Task: estimate the a collision-limit estimate on PBE0-D3(BJ) result for the gas-phase reaction SnH3(OEt) → SnH3 + OEt (remark: not checked against measurements).
Answer: log10 k_∞ (s⁻¹), upper bound, 200 °C -14.4, log10 k_∞ (s⁻¹), upper bound, 300 °C -8.6 and log10 k_∞ (s⁻¹), upper bound, 400 °C -4.5